[PBEsol+DMFT] Pt5Fe [P4/mmm]: largest persistent d-electron local moment in the paramagnet = 2.620 Bohr magnetons, max. instantaneous d moment = 2.843 Bohr magnetons
[PBEsol+SOC] Al9Fe2 [P2_1/c]: calculated band-gap energy = 0.00 eV
[MACE-MPA-0 (machine-learned potential)] TiCdRb2O4 [I-4]: Voigt–Reuss–Hill shear modulus = 13.06 GPa, VRH Young's modulus = 35.53 GPa, C11 = 79.78 GPa, C12 = 23.85 GPa, C13 = 37.83 GPa, C33 = 40.43 GPa
[r²SCAN+rVV10] CuMn7O8 [P4/mmm] (remark: not the ground state): magnetic moment = 2.14 μB/atom
[r2SCAN] TiNb6In [Amm2]: density of states N(E) averaged over approximately E_F ± 0.2 eV = 0.904 states/eV per atom
[rVV10] CH7F5N6O2S [P-1]: conduction-band effective mass = 3.18 m₀
[HSE06] InMnAgTe3 [Cm], parallel (FM) spin order: maximum local spin moment = 4.406 Bohr magnetons
[rMS-RPBEl] PbMnSb2O8 [Cmmm], lattice fixed to that of MnSnSb2O8: density of states N(E) averaged over approximately E_F ± 0.4 eV = 0.176 states/eV per atom, spin polarization near the Fermi level = 61.64 %, maximum local spin moment = 4.221 Bohr magnetons
[r2SCAN] NbLiTe2 [P6_3/mmc]: lowest zone-center optical phonon frequency (negative if imaginary) = 35.45 cm⁻¹
[PBEsol] Pt4FeNi3 [P4/mmm]: aggregate shear-wave velocity V_S = 2.559 km s⁻¹, Debye temperature from elastic constants = 362.6 K
[PET-MAD-S 1.6 (machine-learned potential)] TaW2Al5 [P4/mmm] (remark: without LO-TO splitting): maximum zone-center phonon frequency (no LO-TO splitting) = 351 cm⁻¹
[r2SCAN] ordered Mg0.4Cd0.6Se0.6Te0.4 [R3m]: ΔE_f = -0.91 eV atom⁻¹
[optB88-vdW] Al4IrCaSi2 [P4/mmm]: volume = 18.5 Å³/atom
[AK13] Zn3Al3Si2TaO14 [P321]: conduction-band effective mass = 1.13 m₀
[PBEsol] Mg3Sb2O8 [Cmce]: calculated direct gap E_g,dir = 1.583 eV
[r2SCAN] Hf2GaRbO6 [P4/mmm], ε_biax = +4.5% in the (110) plane (remark: doubtful: two programs disagree under PBEsol): E(ε) − E(0) = 53.05 meV atom⁻¹
[PBEsol] Fe5Ge [P-3m1]: lattice parameter a = 3.976 angstrom, c = 4.878 angstrom, volumetric mass density = 8.748 g/cm^3, average nearest-neighbor distance = 2.411 angstrom, shortest bond length from Fe to its first coordination sphere = 2.397 angstrom, d_max from Fe to its first coordination shell = 2.863 angstrom
[r2SCAN] RhCo4 [I4/m], at a pressure of 4 GPa: magnetic moment = 1.69 μB/atom
[LDA] Al6IrNi3Pt2 [Amm2] (remark: doubtful: it includes the strain energy of another functional's geometry): ΔE_f = -0.85 eV atom⁻¹
[HSE03] NiCuSr2O3Se [P4/nmm]: maximum local spin moment = 1.260 Bohr magnetons
[TASK] iron disilicide [Cmce], ε_biax = -1.5% in the (100) plane: conduction-band effective mass = 6.27 m₀
[PBEsol] CdTl2Te2 [P2_1/m]: volume = 34.2 Å³/atom
[r2SCAN] NiIrMo [P2_1/m]: density of states N(E) averaged over approximately E_F ± 0.2 eV = 0.735 states/eV per atom, Voigt–Reuss–Hill shear modulus = 121.0 GPa, VRH Young's modulus = 319.5 GPa, Voigt-Reuss-Hill Poisson ratio ν_VRH = 0.320, longitudinal wave velocity of the polycrystalline aggregate = 5.648 km s⁻¹, aggregate shear-wave velocity V_S = 2.905 km s⁻¹
[rMS-RPBEl] SnPb2S3 [Pmmn], ε_biax = -1% in the (001) plane: E(ε) − E(0) = 2.699 meV atom⁻¹, mean in-plane stress (negative in compression) = -1.240 GPa